Q: What does HSE06 on r2SCAN geometries give for a Ga atom (bonded to 4 O at 1.79 to 1.90 Å) in am-InGaZnO₄ (pristine structure from quench run 8) (remark: such values missed their lab check; a learned potential made the glass)?
A: The quadrupole interaction constant C_Q of the ⁷¹Ga nucleus is 19.8 MHz.